| compound | space group | case | functional | remark | result |
|---|---|---|---|---|---|
| VNi9Ga2 | P4/mmm, No. 123 | - | r²SCAN with spin–orbit coupling | - | anisotropy constant K -0.021 MJ/m³; E_MCA -0.0035 meV per magnetic atom |
| Cu2CdSnTe2S2 | Fmm2, No. 42 | F atom occupying a Te lattice site | HSE06 | - | (-/+) level relative to the valence band maximum 0.35 eV; (-/+) level's depth below the conduction band minimum 0.21 eV |
| CaMo2O2(PO4)2 | C2/c, No. 15 | - | r²SCAN+U shifted to the HSE06 gap | - | linear absorption coefficient (direct transitions, 589 nm) 31 per μm |
| Ni3PdN | Pm-3m | - | r2SCAN | - | quadratic spin-wave dispersion coefficient 650 meV Å²; micromagnetic exchange stiffness 9.3 pJ/m |
| Ba3CaZn2 | P4/mmm | - | r2SCAN | - | plasma frequency 2.48 eV; square root of the mean-square Fermi velocity 3.35 ×10⁵ m/s; ρλ 28.5 ×10⁻¹⁶ Ω m²; smallest principal plasma frequency 1.78 eV; largest principal plasma frequency 2.77 eV; resistivity × MFP along the best axis 23.2 ×10⁻¹⁶ Ω m² |
| La8PtIn2 | C2/m, No. 12 | - | r2SCAN | - | electric field gradient (EFG) Vzz at platinum nuclei 28.1 ×10²¹ V/m²; Pt quadrupolar asymmetry parameter ηQ 0.52 |
| orthorhombic YF3 | Pnma | O on F's site, site 4c at 0.48 0.25 0.91, in the growth that favours it most | r²SCAN with HSE06 band edges | - | ΔEf(q = +1) with the Fermi energy at the VBM -0.24 eV |
| CoPdAl2 | P4/mmm, No. 123 | - | r²SCAN with spin–orbit coupling | - | cobalt orbital moment m_orb for S ∥ c 0.043 μB; aluminum orbital moment m_orb for S ∥ c -0.002 μB; orbital contribution to the Al magnetic moment with spins oriented along the a axis -0.002 μB |
| PuPd6Au | P4/mmm | 197Au Mössbauer spectrum | r2SCAN | - | Au quadrupole splitting 0.12 mm/s; electric field gradient (EFG) Vzz at gold nuclei 1.13 ×10²¹ V/m²; Au quadrupolar asymmetry parameter ηQ 0.00 |
| Sr2CaZn | P4mm, No. 99 | - | r2SCAN | - | cohesion energy 1.88 eV atom⁻¹; D(EF) 0.55 per eV per atom; bare linear specific-heat coefficient γb 5.16 mJ/(mol K²) |
| RbNiIrCl6 | P312, No. 149 | 193Ir Mössbauer resonance | r²SCAN+rVV10 | - | Ir quadrupole splitting 0.30 mm/s; electric field gradient (EFG) Vzz at iridium nuclei 1.94 ×10²¹ V/m²; Ir quadrupolar asymmetry parameter ηQ 0.00 |
| ZnWN2 | P63/mmc | interstitial W | HSE06 | further charges may be stable | (+/2+) level relative to the valence band maximum 0.61 eV; (+/2+) level's depth below the conduction band minimum 0.35 eV; (0/+) level relative to the valence band maximum 0.71 eV; (0/+) level's depth below the conduction band minimum 0.25 eV |
| La8Ni2Ir | C2/m, No. 12 | - | r2SCAN | - | size of the Ir NMR quadrupolar coupling CQ 450 MHz; highest ν_NQR(Ir) 228 MHz |
| Y5Au2Bi | I4/mcm, No. 140 | - | r2SCAN | - | electric field gradient (EFG) Vzz at gold nuclei -19.3 ×10²¹ V/m²; Au quadrupolar asymmetry parameter ηQ 0.61; size of the Au NMR quadrupolar coupling CQ 255 MHz; highest ν_NQR(Au) 135 MHz |
| Sr2Zn2As3 | C2/m | electrons | r²SCAN with spin–orbit coupling | The undoped crystal's own electrons and holes change the coefficient by 10 μV/K or more up to 10¹⁹ per cm³ at 600 K and up to 10²⁰ at 900 K, and the second set's often at heavier doping and lower temperature too. Those values hang on the gap, and on giving electrons and holes the same relaxation time. r2SCAN usually makes a gap too narrow. HSE06 gives these bands a gap of 0.65 eV | Seebeck coefficient S at room temperature and doping concentration 1e+21 cm⁻³ -6 uV/K |
| CaPtP2O7 | Imma, No. 74 | - | r2SCAN | - | hole Fröhlich parameter αh 4.04; binding energy of the hole polaron 230 meV |
| Bi2Mg4O9 | P-3c1, No. 165 | native O interstitial, in equilibrium with the phases into which the crystal would decompose | r²SCAN with HSE06 band edges | - | ΔEf(q = +2) with the Fermi energy at the VBM 0.00 eV; ΔEf(q = +1) with the Fermi energy at the VBM 0.68 eV |
| Mg2GaSbN4 | Pmn21, No. 31 | Fe atom occupying a Mg lattice site | r²SCAN with HSE06 band edges | - | (0/+) level's depth below the conduction band minimum 0.35 eV |
| Ba6Au2NS | P21/c, No. 14 | 197Au Mössbauer resonance | r²SCAN+rVV10 | - | Au quadrupole splitting -1.91 mm/s; electric field gradient (EFG) Vzz at gold nuclei -15.7 ×10²¹ V/m²; Au quadrupolar asymmetry parameter ηQ 0.97 |
| NaAuTe | P63/mmc | - | r²SCAN+rVV10 | - | electric field gradient (EFG) Vzz at gold nuclei 32.9 ×10²¹ V/m²; Au quadrupolar asymmetry parameter ηQ 0.00 |
| Sc4IrIn3 | P4/mmm, No. 123 | 193Ir Mössbauer resonance | r2SCAN | - | Ir quadrupole splitting 0.96 mm/s; electric field gradient (EFG) Vzz at iridium nuclei 6.22 ×10²¹ V/m²; Ir quadrupolar asymmetry parameter ηQ 0.00 |
| NbNiB2 | Pnma, No. 62 | n-type conduction | r²SCAN with spin–orbit coupling | The undoped crystal's own electrons and holes change the coefficient by 10 μV/K or more up to 10²¹ per cm³ at 300 K, up to 10²¹ at 600 K and up to 10²¹ at 900 K, and the second set's often at heavier doping and lower temperature too. Those values hang on the overlap, and on giving electrons and holes the same relaxation time. r2SCAN can close a real gap | Seebeck coefficient S at T = 900 K and doping concentration 1e+18 cm⁻³ -5 uV/K; Seebeck coefficient S at T = 900 K and doping concentration 1e+19 cm⁻³ -5 uV/K; Seebeck coefficient S at T = 900 K and doping concentration 1e+20 cm⁻³ -6 uV/K; Seebeck coefficient S at T = 900 K and doping concentration 1e+21 cm⁻³ -9 uV/K |
| Ca8IrPt2 | Cm, No. 8 | - | r2SCAN | - | electric field gradient (EFG) Vzz at iridium nuclei -6.44 ×10²¹ V/m²; Ir quadrupolar asymmetry parameter ηQ 0.97; size of the Ir NMR quadrupolar coupling CQ 127 MHz; highest ν_NQR(Ir) 72.7 MHz; electric field gradient (EFG) Vzz at platinum nuclei -14.8 ×10²¹ V/m²; Pt quadrupolar asymmetry parameter ηQ 0.29 |
| Lu3U2O10 | C2/m | - | r²SCAN+U shifted to the HSE06 gap | - | linear absorption coefficient (direct transitions, 589 nm) 35 per μm |
| AuZn11In | C2/m, No. 12 | - | r2SCAN | - | electric field gradient (EFG) Vzz at gold nuclei -15.5 ×10²¹ V/m²; Au quadrupolar asymmetry parameter ηQ 0.79; size of the Au NMR quadrupolar coupling CQ 205 MHz; highest ν_NQR(Au) 113 MHz |
| Ca2GaNbO6 | C2/m, No. 12 | - | r2SCAN | - | polaron effective mass mp* (holes) 7.7 m_e |
| AlGaSb (Al fraction 0.5625)/InPSb (Sb fraction 0.3125) heterojunction on GaSb(110) | - | - | HSE06 with spin–orbit coupling | - | conduction-band offset (second layer minus the first layer) -0.937 eV; calculated energy gap of the second layer 0.545 eV |
| PuAl3 | Pm-3m | - | r2SCAN | - | formation energy relative to the convex hull 24 meV per atom |
| film of SiC(111)B (F-43m) on zircon GdVO4(110) | - | - | r²SCAN+rVV10 | - | W_sep 1.44 J/m^2; shortest distance across the interface 1.65 Å; interface dipole potential step ΔV 0.00 eV |
| UIrGe | Pnma, No. 62 | - | r2SCAN | - | electric field gradient (EFG) Vzz at iridium nuclei 21.5 ×10²¹ V/m²; Ir quadrupolar asymmetry parameter ηQ 0.35; size of the Ir NMR quadrupolar coupling CQ 424 MHz; highest ν_NQR(Ir) 216 MHz |
| La(SO4)Cl | P21/c | at 300 K | r2SCAN | - | lattice thermal conductivity along the a axis within a single 100 nm grain 1.0 W/(m K); lattice thermal conductivity along the b axis within a single 100 nm grain 0.93 W/(m K); c-axis κph within one 100 nm crystallite 0.86 W/(m K) |
| VCrRhIr | Pmmm, No. 47 | 193Ir Mössbauer resonance | r2SCAN | - | Ir quadrupole splitting 1.61 mm/s; electric field gradient (EFG) Vzz at iridium nuclei 10.4 ×10²¹ V/m²; Ir quadrupolar asymmetry parameter ηQ 0.15 |